r²SCAN run on orthorhombic Zn2MgSrF8 (Cmmm, no. 65) finished: enthalpy of formation = -3.24 eV per atom
r²SCAN+rVV10 run on monoclinic NaRbCsCl3 (P2_1/m, no. 11) finished: enthalpy of formation = -2.22 eV per atom
r²SCAN+rVV10 run on monoclinic ZnHCl (P2_1/c, no. 14) finished: enthalpy of formation = -0.67 eV per atom
r²SCAN+rVV10 run on Yb3SbI2Br (P4/mmm) finished: enthalpy of formation = -1.62 eV per atom
r²SCAN run on tetragonal AlMgNaH6 (P4_2nm, no. 102) finished: enthalpy of formation = -0.19 eV per atom
r²SCAN run on cubic TbB6 (Pm-3m, no. 221) finished: enthalpy of formation = -0.48 eV per atom
r²SCAN run on trigonal GaLuTeO6 (P312, no. 149) finished: enthalpy of formation = -2.22 eV per atom
r²SCAN run on orthorhombic Mo6V5Ti (Immm, no. 71) finished: enthalpy of formation = -0.10 eV per atom
r²SCAN+U run on tetragonal Mn4AgO8 (I4/m, no. 87) finished: enthalpy of formation = -1.71 eV per atom
r²SCAN+rVV10 run on monoclinic GaTl2KI4 (P2/m, no. 10) finished: enthalpy of formation = -0.83 eV per atom
r²SCAN run on orthorhombic GaZnLa3 (Fmmm, no. 69) finished: enthalpy of formation = -0.38 eV per atom
r²SCAN+rVV10 run on monoclinic PaYTl2Se4 (P2/m, no. 10) finished: enthalpy of formation = -1.35 eV per atom
r²SCAN run on tetragonal Ir4Sr2SbAs3 (P-4m2, no. 115) finished: enthalpy of formation = -0.59 eV per atom
r²SCAN run on AlB2-type Ga2Ba finished: enthalpy of formation = -0.58 eV per atom
r²SCAN run on tetragonal AgNa4 (I4_1/a, no. 88) finished: enthalpy of formation = 0.05 eV per atom
r²SCAN+U run on orthorhombic RuCuLi2F8 (Cmmm, no. 65) finished: enthalpy of formation = -2.39 eV per atom
r²SCAN+rVV10 run on orthorhombic InAg3Ba3Te6 (Cmc2_1, no. 36) finished: enthalpy of formation = -1.12 eV per atom
r²SCAN run on ScVPd14 (P4/mmm) finished: enthalpy of formation = -0.30 eV per atom
r²SCAN+rVV10 run on rhombohedral MnONH (R3m, no. 160) finished: enthalpy of formation = -1.08 eV per atom
r²SCAN+rVV10 run on triclinic C11H17Br2InN4OS (P-1, no. 2) finished: enthalpy of formation = -0.20 eV per atom
r²SCAN+rVV10 run on monoclinic NpAg2Rb2Te4 (C2/m, no. 12) finished: enthalpy of formation = -0.94 eV per atom
r²SCAN run on monoclinic CuTlPSe3 (P2_1/c, no. 14) finished: enthalpy of formation = -0.32 eV per atom
r²SCAN run on V2H (C2/m) finished: enthalpy of formation = -0.18 eV per atom
r²SCAN+rVV10 run on orthorhombic NbN2F5 (Imm2, no. 44) finished: enthalpy of formation = -2.47 eV per atom